Ti4As3 (I-43d), V substituting for Ti, 1 in 16 by AM05 => DOS within ~0.4 eV of EF 0.826 states/eV per atom
rhombohedral YbAgO2 (R-3m), neutral H in an interstitial position (H_i), supercell size: 28 atoms by DFT-PBEsol => DOS within ~0.4 eV of EF 3.038 states/eV per atom
orthorhombic Ti2Cu3Al3 (Pmmm), neutral antisite Ti on the Al sublattice (TiAl) (site 1 of 3), supercell size: 32 atoms by DFT-HSE06 (remark: doubtful: the average over energy may be far from the value at the Fermi level itself, and can even change the other way) => DOS within ~0.4 eV of EF 0.539 states/eV per atom
V2CoRu (P4/mmm) by HSEsol => DOS within ~0.4 eV of EF 0.471 states/eV per atom, spin polarization ratio near the Fermi energy 66.88 %, maximum spin magnetic moment on a single atom 1.771 Bohr magnetons
tetragonal Sc2V2Ge2N (I4/mmm), neutral antisite vanadium on the Ge sublattice, supercell size: 35 atoms by DFT-PBEsol => DOS within ~0.4 eV of EF 0.709 states/eV per atom, spin polarization ratio near the Fermi energy -0.56 %, net spin magnetisation per cell 0.473 Bohr magnetons, maximum spin magnetic moment on a single atom 0.106 Bohr magnetons
orthorhombic YScPd (Pnma), substitutional Co on the Pd site (CoPd), substitution level 1/8 by DFT-PBEsol => DOS within ~0.4 eV of EF 1.071 states/eV per atom
rhombohedral CaMgY2Au4 (R-3m), substitutional Ti on the Ca site (TiCa), substitution level 1/4 by rev-vdW-DF2 => DOS within ~0.4 eV of EF 0.609 states/eV per atom
trigonal Hf2TaS5Te (P3m1), substitutional Ga on the Hf site (GaHf) (6-fold site), substitution level 1/8 by r²SCAN+D3(BJ) => DOS within ~0.4 eV of EF 0.334 states/eV per atom
hexagonal HfN (P6_3/mmc) by DFT-PBEsol => DOS within ~0.4 eV of EF 0.241 states/eV per atom
Au10ZnAgSb2 (I4/mmm) by DFT-PBEsol => DOS within ~0.4 eV of EF 0.395 states/eV per atom, formation energy referenced to the P4/mmm phases of Au5AgSb and Au5ZnSb 2.726 meV atom⁻¹
hexagonal AuCu5 (P-62m), neutral Cu monovacancy (VCu) (next to 2 Au and 10 Cu), supercell size: 36 atoms by N12 => DOS within ~0.4 eV of EF 0.287 states/eV per atom
monoclinic Au5Ga2Ge2 (C2/m), substitutional Zn on the Ga site (ZnGa), substitution level 1/6 by DFT-r2SCAN => DOS within ~0.4 eV of EF 0.337 states/eV per atom